{"formula": "melt-quenched amorphous InGaZnO4 (quench rate 270 K/ps)", "case": "H atom (neighbours Zn at 1.66 Å (which has 3 O), Zn at 1.69 Å (3 O); nearest O at 2.78 and 2.81 Å) at an O vacancy holding one H (charge 0; as H on metal; the missing O was bonded to 1 In and 3 Zn; nearest metals Zn at 1.9 Å, Zn at 2.1 Å, Zn at 2.3 Å, In at 2.5 Å and Ga at 3.7 Å)", "xc": "LAK on r2SCAN geometries", "remark": "a learned potential made the glass; the structure isn't a minimum in HSE06; this form is never the stable one in HSE06", "N_s↑ − N_s↓ in the atom's PAW sphere [electrons]": 0.007}